According to SevenNet-l3i5 (machine-learned potential), ordered Ga0.5Al0.5P (P3m1) (+2.4% biaxial strain in the (11-20) plane) has an energy relative to the unstrained structure of 11.68 meV per atom and an average in-plane stress (tensile positive) of 3.667 GPa.
According to LDA, GeBi2Sb2S7 (P3m1) (remark: doubtful: it includes the strain energy of another functional's geometry) has a ΔHf of -0.40 eV per atom.
According to PBE+D3(BJ), Cu2CdSnO4 (P-3m1) has a ΔHf of -0.70 eV per atom.
At the optB88-vdW level, Ge2Sc2Te5 (Cm) shows a ΔHf of -0.73 eV per atom.
At the rev-vdW-DF2 level, CdPTe3 (R-3) (+3.6% shear strain between [1-100] and [11-20]) shows a nearest-neighbor distance averaged over all atoms of 2.538 Å, a shortest center-to-vertex distance in the Te coordination polyhedron of 2.477 Å and a first-shell Te bond distance (max.) of 2.494 Å.
According to GGA-PBE, PtNiSi2 (Pmc2_1) (-3% uniaxial strain along [001]) has an a of 3.522 Å, a lattice parameter b of 5.897 Å, a c lattice constant of 5.245 Å, a ρ_calc of 9.449 g/cm^3, a nearest-neighbor distance averaged over all atoms of 2.335 Å and a shortest center-to-vertex distance in the Ni coordination polyhedron of 2.317 Å.
According to LDA (VWN), ordered W0.5Mo0.5O2 (Cm) has a theoretical energy gap of 0.78 eV.
At the MS2 level, InGa3N2As2 (Pm) shows a volume per atom of 17.9 A^3/atom.